According to LDA, a 2D sheet of bismuth telluride iodide (P3m1, #156) (2-layer-thick film) (remark: doubtful) has an electron affinity χ of 4.06 eV.

At the rSCAN level, the (100) facet of MnP-type platinum monogermanide (Pnma, #62) (film 8.7 angstroms in thickness) shows a vacuum work function of 4.96 eV.